First-principles data

Q: What does HSE12 give for SnGe2SiSe8 (P-4) (+0.5% biaxial strain in the (100) plane)?
A: The calculated electronic band gap is 3.02 eV.

Task: estimate the r²SCAN result for Ti₄GaSn (P6̄m2, hexagonal) ((0001) plane strained biaxially by +1%).
Answer: electronic DOS in a window of about ±0.2 eV centered on the Fermi energy 0.940 states/eV per atom, E_strained − E_unstrained 2.937 meV/atom and average in-plane stress (σxx + σyy)/2 (tensile > 0) 2.948 GPa

Q: What does r²SCAN give for Ta₈NbV₅ (Pm, monoclinic) (-1% strain applied along the [100] axis)?
A: The calculated electronic band gap is 0.00 eV.

Q: What does SG4 give for full-Heusler TiFe2Ge (Fm-3m)?
A: The mean atomic volume is 11.7 A^3/atom.

Q: What does PET-MAD-S 1.6 (machine-learned potential) give for ordered SrSe₀.₂₅Te₀.₇₅ (Cmmm, orthorhombic) (remark: without LO-TO splitting)?
A: The highest optical phonon frequency at Γ is 158 cm^-1.

Q: What does PET-OMAD-S (machine-learned potential) give for Nb3Pt4 (I4/mmm)?
A: The lowest q = 0 optical phonon frequency ν_opt (minus sign if imaginary) is 65.46 cm^-1.

Q: What does HSE give for La₃RuPb (Pm3̄m, cubic)?
A: The calculated electronic band gap is 0.00 eV.

Task: estimate the HSE06+D3 result for C4H9NO4Se (Pc) (at 1 GPa).
Answer: calculated minimum direct band gap 5.291 eV

Q: What does MS0 give for VCd3 (Pm-3m) (on the lattice of NbCd3)?
A: The electronic DOS in a window of about ±0.2 eV centered on the Fermi energy is 0.579 states/eV per atom, the mean carrier speed at the Fermi energy is 5.010 10⁵ m/s, the spin polarization ratio near the Fermi energy is -25.87 % and the maximum local spin moment is 2.001 μ_B.

Task: estimate the HSE result for SrPbW₂O₈ (I4̄, tetragonal) (lattice parameters set to BaSrW₂O₈ values).
Answer: calculated minimum direct band gap 5.351 eV and directional harmonic mean hole mass ⟨1/mh*⟩⁻¹ 2.793 m_e

Q: What does HSE06+D3 give for SbNS₂F₆ (C2/m, monoclinic) (pressurized to 4 GPa)?
A: The calculated electronic band gap is 3.36 eV.

Task: estimate the r²SCAN result for CsMnO₂ (Fd3̄m, cubic).
Answer: formation energy -1.84 eV per atom